First-principles data

Au5Cs8At (I-4) by DFT-r2SCAN => avg. Bader charge (Cs) 0.71 e, avg. Bader charge (Au) -0.98 e, avg. Bader charge (At) -0.80 e
Au2BiSb3 (R-3) by r2SCAN+rVV10 => avg. Bader charge (Au) -0.68 e, avg. Bader charge (Bi) 0.41 e, avg. Bader charge (Sb) 0.32 e
Sr8Fe8O23 (I4/mmm) by r2SCAN+U => avg. Bader charge (Sr) 1.63 e, avg. Bader charge (Fe) 1.93 e, avg. Bader charge (O) -1.24 e
RuSbTe (P2_1) by DFT-r2SCAN => avg. Bader charge (Ru) -0.26 e, avg. Bader charge (Sb) 0.32 e, avg. Bader charge (Te) -0.06 e
InTeO3F (P2_1/c) by r2SCAN+rVV10 => avg. Bader charge (In) 2.05 e, avg. Bader charge (Te) 2.48 e, avg. Bader charge (O) -1.25 e, avg. Bader charge (F) -0.78 e
Sr4N2AtBr (R-3m) by r2SCAN+rVV10 => avg. Bader charge (Sr) 1.42 e, avg. Bader charge (N) -2.01 e, avg. Bader charge (At) -0.79 e, avg. Bader charge (Br) -0.85 e
Mo15V (Cmmm) by DFT-r2SCAN => avg. Bader charge (V) 0.77 e, avg. Bader charge (Mo) -0.05 e
C18H14Br4 (P-1) by r2SCAN+rVV10 => avg. Bader charge (C) -0.03 e, avg. Bader charge (H) 0.06 e, avg. Bader charge (Br) -0.06 e
Sn2CoSr (Cmcm) by DFT-r2SCAN => avg. Bader charge (Sr) 1.39 e, avg. Bader charge (Co) -0.35 e, avg. Bader charge (Sn) -0.52 e
C11H12CuMoN2O9P2 (P-1) by r2SCAN+rVV10 => avg. Bader charge (O) -1.32 e
CrW7 (R-3m) by DFT-r2SCAN => avg. Bader charge (W) -0.06 e, avg. Bader charge (Cr) 0.39 e
Cr3N2 (R-3c) by DFT-r2SCAN => avg. Bader charge (Cr) 1.07 e, avg. Bader charge (N) -1.61 e
MnPtCuZn (F-43m) by DFT-r2SCAN => avg. Bader charge (Mn) 0.89 e, avg. Bader charge (Pt) -1.26 e, avg. Bader charge (Cu) -0.04 e, avg. Bader charge (Zn) 0.42 e
PbRb2O3 (Cmc2_1) by DFT-r2SCAN => avg. Bader charge (Rb) 0.85 e, avg. Bader charge (Pb) 1.92 e, avg. Bader charge (O) -1.20 e
Cr6Rh5Pt (Immm) by DFT-r2SCAN => avg. Bader charge (Cr) 0.84 e, avg. Bader charge (Rh) -0.77 e, avg. Bader charge (Pt) -1.15 e
Al4GaV4 (I4/mmm) by DFT-r2SCAN => avg. Bader charge (V) 0.27 e, avg. Bader charge (Ga) -1.49 e, avg. Bader charge (Al) 0.11 e
SnGa3Ni12 (P4/mmm) by DFT-r2SCAN => avg. Bader charge (Ni) -0.16 e, avg. Bader charge (Ga) 0.45 e, avg. Bader charge (Sn) 0.60 e
TlBi2 (P6/mmm) by r2SCAN+rVV10 => avg. Bader charge (Tl) 0.13 e, avg. Bader charge (Bi) -0.07 e
CdRb4Si2O7 (P-1) by DFT-r2SCAN => avg. Bader charge (Rb) 0.86 e, avg. Bader charge (Cd) 1.20 e, avg. Bader charge (Si) 3.29 e, avg. Bader charge (O) -1.60 e
InPtS (Pmn2_1) by DFT-r2SCAN => avg. Bader charge (Pt) -0.34 e, avg. Bader charge (In) 0.91 e, avg. Bader charge (S) -0.56 e
PbSbO2At (Cmcm) by DFT-r2SCAN => avg. Bader charge (Pb) 1.28 e, avg. Bader charge (Sb) 1.85 e, avg. Bader charge (O) -1.29 e, avg. Bader charge (At) -0.55 e
Ru2Sc7Se2 (Imm2) by DFT-r2SCAN => avg. Bader charge (Sc) 1.35 e, avg. Bader charge (Ru) -3.08 e, avg. Bader charge (Se) -1.63 e
VLa2N3 (Immm) by DFT-r2SCAN => avg. Bader charge (La) 1.80 e, avg. Bader charge (V) 1.37 e, avg. Bader charge (N) -1.66 e
ZrTi7Co5 (Imm2) by DFT-r2SCAN => avg. Bader charge (Zr) 1.01 e, avg. Bader charge (Ti) 0.84 e, avg. Bader charge (Co) -1.38 e